Simulation summary

DFT-HSE06 predicts that Pd on Cd's site in zinc-blende CdTe (space group F-43m) (net spin 2 μB at charge 0 and 1 μB at charge -1) has a (0/−) CTL above the VBM of 0.75 eV and a (0/−) CTL below the CBM of 0.77 eV.
rev-vdW-DF2 predicts that interstitial Nb inside the layer in free-standing monolayer 2H-WS2 (remark: the same atoms are lower as another defect; not checked against measurements) has a binding energy of the free neutral atom to the sheet (positive if bound) of 2.31 eV.
DD-PBE0 on HSE06 geometries predicts that a vacancy–O defect pair (VGa–OP) in zincblende gallium phosphide (charge 0, spin 1, about C3v symmetry, nucleus: Ga with 4 P at 2.36 to 2.39 Å, 2.36 Å from the atom with the most spin, mean of 6 alike) (remark: the isotropic part lacks core polarization) has an A_iso(⁶⁹Ga) of -6.16 MHz and a dipolar hyperfine coupling T(⁶⁹Ga) (A∥ = A_iso + 2T) of 3.34 MHz.
r2SCAN+rVV10 predicts that polar α-In₂Se₃-type monolayer Al₂Se₃ covered with a monolayer of HfSe₂ (1×1 HfSe₂ on the tetrahedral side of a 1×1 polar layer strained to match, P toward HfSe₂) (remark: not checked against measurements; rough, as the gap is nearly or fully closed) has a valence band discontinuity (Ev of HfSe₂ minus Ev of the polar layer) of -0.909 eV, a HfSe₂ VB edge position relative to E_vac below the polar layer of -7.764 eV, a CBM offset ΔE_CBM of HfSe₂ referenced to the polar layer of -1.961 eV and an ECB of HfSe₂ on the vacuum scale (zero in the vacuum beneath the polar layer) of -6.831 eV.
rev-vdW-DF2 gives MoF5 adsorbed on Si-terminated tetragonal MoSi2(112) precovered with 6.5 CH3 per nm² (1.24 nm² cell) (remark: this method missed its lab check on clean surfaces; the surface itself rearranges; the layer rearranges into a higher form than its reference, and a lower one may exist; the layer has a lower arrangement that the search missed; may include a further rebuilding of the surface) an E_ads (negative if bound) of -0.98 eV and an E_ads − E_ads(clean surface), positive if weaker of 1.78 eV.
rev-vdW-DF2 predicts that an ordered monolayer of the amine C8H19N (R-NH2 → RNH2*, R = octyl) on clean α-Al₂O₃(11̄02) surface (remark: this kind of calculation missed its lab check) has an optimal packing density in terms of energy per molecule, comparing 2.74 and 4.11 of 4.11 molecules/nm².
DFT-HSE06 predicts that interstitial C near the interface of amorphous SiO2 on amorphous InGaZnO4 (1.4 Å into the amorphous InGaZnO4 from interface 2, bonded to 1 Ga + 2 O at charge +2, bonded to 2 O + 1 Zn at charge 0) (remark: one site in one model; the defect moves or rebonds away from this site) has a total spin magnetic moment (q = 0) of 0.00 μB, a length of the shortest bond formed by the C atom, with O, charge state 0 of 1.271 Å and a q_IAO(C), charge state 0 of 0.11 e.
PBEsol ΔSCF on r2SCAN+rVV10 geometries gives a surface Mo atom (bonded to H and 10 Mo; level with the adsorbate-free surface's top heavy atom) beside reacted Hf(MeCp)2Me(OMe) (rearranged) on clean Mo(110) surface (surface coverage 0.65 nm⁻²) (remark: its lab check passed, but had no case like this; other products may be lower) an EB(Mo 3d5/2) (EF = 0, calibrated to one experimental line) of 227.70 eV and a Mo 3d5/2 chemical shift referenced to the substrate's own Mo 3d5/2 line of -0.19 eV.
r2SCAN+rVV10 gives a shorted capacitor of tetragonal (P4mm) PbTiO3 (001) on SrO-ended SrRuO3(001) and under Ag(001) (17 cation planes thick, ending in TiO2, cubic perovskite SrRuO3 and fcc Ag strained to fit the film, abrupt single-domain model, polarized away from the top interface, reached by spontaneous reversal from the opposite polarity, at the interface that the polarization points toward) (remark: not checked against measurements; the top electrode is strained by up to 5.0%; the film reconstructed here) a Ti(film)–O(electrode) contacts per unit interface area of 6.6 per nm², a shortest contact distance between film Ti and electrode O atoms of 1.80 Å, a mean separation of film Ti and electrode O atoms in contact across the interface of 1.80 Å, an O(film)–Sr(electrode) contacts per unit interface area of 26.6 per nm², a shortest contact distance between film O and electrode Sr atoms of 2.98 Å and a mean separation of film O and electrode Sr atoms in contact across the interface of 2.98 Å.
PBEsol ΔSCF on r2SCAN+rVV10 geometries predicts that a C atom (in C3H9Si; bonded to 3 H and Si; one of 3 alike) of reacted SiMe3Cl (split into C3H9FSi (with F from the slab, with no bond to the surface) and Cl (on Zn)) on fluorinated wurtzite ZnO(0001), with 5.6 bridging F per nm² (surface coverage 0.92 nm⁻²) (remark: its lab check passed, but had no case like this; the slab has an unscreened polarization field; the slab's own field lowers the top's lines by roughly 0.2 eV against the substrate's; other products may be lower) has a C 1s BE (vs. E_vac of the adsorbate-free surface, one-point calibration to experiment) of 289.87 eV.
r2SCAN+rVV10 predicts that the reaction In(CH3)3(g) → In(CH3)2* + CH3* (dissociative adsorption) at two atoms of one trimer (bare As and bare As) on clean InAs(111)B(2×2) slab (surface cell area 1.92 nm²) (remark: this method missed its lab check on barriers) has an Ea from the adsorbed state of 1.14 eV, a transition-state energy relative to the separated reactants of 0.46 eV and an Ea,overall (largest energy increase from any state to a later one) of 1.14 eV.
rev-vdW-DF2 predicts that the band of the Si-N stretch of NH2 bonded to Si (4 modes per cell) on Si(100)-(2×1) with 0.5 ML NH₂ and 0.5 ML H (one of each on every dimer, NH₂ all on one side of the row) (1.2 nm² supercell) has an ω_harm (intensity-weighted mean) of 788 cm⁻¹.
LAK on r2SCAN geometries predicts that a Zn atom (bonded to 4 O; 2.37 Å from the defect) at interstitial H (charge -1; as a hydroxyl; nearest metals Zn at 2.4 Å, In at 2.6 Å, In at 2.9 Å, In at 3.0 Å and In at 3.0 Å) in amorphous InZnO_x (In/Zn = 5/1) (remark: such values missed their lab check; a learned potential made the glass; the structure isn't a minimum in HSE06; it may ionize in a larger cell; metals trap two of the electrons, and in HSE06 such forms are almost never as stable as charge +1; includes a lasting rearrangement of the glass) has a nuclear quadrupole coupling constant C_Q of ⁶⁷Zn of 15.9 MHz.
DFT-HSE06 gives Pb replacing Ga (PbGa) in ordered Ga₀.₁₂₅Al₀.₈₇₅N (space group Cm) (atomically ordered alloy) a shortest Pb–N separation, defect charge +1 of 2.09 Å, a displacement of Pb from the lattice site in charge state +1 of 0.01 Å, a shortest Pb–N separation, defect charge 0 of 2.19 Å, a displacement of Pb from the lattice site in charge state 0 of 0.04 Å, a shortest Pb–N separation, defect charge -1 of 2.25 Å and a displacement of Pb from the lattice site in charge state -1 of 0.13 Å.
DD-PBE0 on HSE06 geometries predicts that a vacancy of O next to interstitial H in ZrSiO4 (space group I41/amd) (charge -2, spin 1/2, about C1 symmetry, nucleus: O with 1 Si at 1.72 Å and 2 Zr at 2.11 to 2.23 Å, 3.81 Å from the atom with the most spin) has an isotropic hyperfine parameter a for ¹⁷O of -16.3 MHz, a ¹⁷O anisotropic hfi parameter (A∥ − a)/2 of -1.80 MHz and a spin density integrated over the atom's Voronoi cell of 0.013 electrons.
PBE0-D3(BJ)//ωB97X-D3(BJ) gives Rh(Me-amd)(CO)₂ + HBr → RhH(Me-amd)Br(CO)₂ (oxidative addition, gas phase) (Me-amd: N,N'-dimethylacetamidinate) (remark: the same calculation in ωB97M-V missed its lab check on activation energies) an enthalpy barrier at 298 K with respect to the free reactants on the singlet potential energy surface of 27.1 kJ/mol.
PBE0-D3(BJ)//ωB97X-D3(BJ) predicts that the gas-phase dissociative electron attachment e⁻ + Sb(SiMe3)Cl2 → Sb(SiMe3)Cl⁻ + Cl (remark: not checked against measurements) has a thermochemical threshold Eth(0 K) of 1.66 eV.
TASK on r2SCAN geometries predicts that Zn-substituted 3C-SiC (F-43m, 1.56% of the C sublattice, dopant concentration 7.6×10²⁰ cm⁻³) (periodic neutral impurities, r2SCAN lattice of the undoped host, spin-orbit coupling neglected) (remark: not checked against measurements) has a theoretical lowest maj.-spin in-gap IB mean energy, E − E_VBM of 1.16 eV, a theoretical EIB,bottom − EV for the lowest majority-spin impurity band in the gap of 1.01 eV, a theoretical upper edge of the lowest majority-spin in-gap impurity band above the VBM of 1.62 eV, an occupied fraction of the lowest majority-spin defect band in the energy gap of 100 %, a Zn-projected weight of the lowest spin-majority gap impurity band of 29 % and a Zn-neighbor weight of the lowest impurity band in the majority-spin gap of 29 %.
RPBE on r2SCAN geometries gives Zn_Ru in a-Ru₅₀Ta₅₀ (unweighted average over sites) (remark: the same calculation in r2SCAN missed its lab check; a learned potential made the glass; only 2 sites gave a value; sites were chosen for an easy hop of the host's atom) an activation energy of the vacancy hop relative to that of Ru itself (difference in barriers minus vacancy binding) of -0.10 eV.
LAK on r2SCAN geometries predicts that a Zn atom (bonded to 4 O; 3.41 Å from the defect) at an O vacancy (charge 0; the missing O was bonded to 3 Ga; nearest metals Ga at 1.6 Å, Ga at 1.7 Å, Ga at 2.4 Å, Zn at 3.0 Å and Zn at 3.4 Å) in amorphous Ga-Zn oxide (Ga:Zn = 1:1) (remark: such values missed their lab check; a learned potential made the glass) has a nuclear quadrupole coupling constant C_Q of ⁶⁷Zn of 29.2 MHz.
HISS gives interstitial H near the interface of SiO2 on Si0.75Ge0.25(110) strained to Si (9.5 Å into the Si0.75Ge0.25 from interface 2, bonded to 2 Si at charge +1, bonded to 1 Si at charge -1) (remark: one site in one model; the same calculation in HSE06 missed its lab check) a U_eff = E(q+1) + E(q−1) − 2E(q) at q = 0 of -0.50 eV.
transition-state theory on rev-vdW-DF2//r2SCAN+rVV10 predicts that the reaction O-W(NtBu)2(NMe2)* + O3 → O-W(NtBu)2(NMeCH2-OOOH)* (oxidant's insertion; following O-H* + W(NtBu)2(NMe2)2 → O-W(NtBu)2(NMe2)* + HNMe2; the grafted W is bonded to one O of the surface) on α-cristobalite SiO2(101) with 4.9 single silanols per nm² (1.63 nm² cell) (remark: not checked against measurements; a higher saddle may lie on the way; a lower path may exist; an electron probably moves on adsorption; one determinant describes ozone poorly; the surface has already gained unpaired spins) has a log10 of the rate constant in s⁻¹ from the adsorbed state at 100 °C of 10.0, a log10 of the rate constant in s⁻¹ from the adsorbed state at 200 °C of 10.8, a log10 of the rate constant in s⁻¹ from the adsorbed state at 300 °C of 11.3 and a log10 of the rate constant in s⁻¹ from the adsorbed state at 400 °C of 11.6.
HISS predicts that oxygen interstitial in a-In₂O₃ (where, in charge state 0, a peroxide bond joins an O with 2.12 and 2.20 Å bonds to In and an O with 2.17 and 2.21 Å bonds to In, EF at the conduction band bottom, referenced to half the energy of O₂) (remark: a learned potential made the glass; not checked against measurements, and a related check on crystals missed; one site in one model; includes a lasting rearrangement of the glass) has an energy of formation for charge state -2 of -0.89 eV.
DFT-r2SCAN predicts that interstitial-type Cu defect near the boundary of non-crystalline Al₂O₃ on non-crystalline InGaZnO₄ (1.2 Å into the amorphous InGaZnO4 from interface 1, bonded to 4 O at charge +3, bonded to 3 O at charge +1, Fermi level at the VBM of amorphous InGaZnO4, against fcc Cu) (remark: one site in one model; not converged with the cell's size; not checked against measurements) has a formation energy for a defect charge of +3 of -1.82 eV.